Within DFT-HSE06, interstitial H near the interface of amorphous Al2O3 on amorphous SiO2 (3.0 Å into the amorphous Al2O3 from interface 1, bonded to 1 O at charge +1, bonded to 2 Al at charge -1) (remark: one site in one model; the H stays a proton, with its electrons on the stack's own atoms; this method missed its lab check) is found to have an isotropic 27Al hyperfine splitting constant of the atom bearing the most spin density, in the 0 charge state of 493.5 MHz.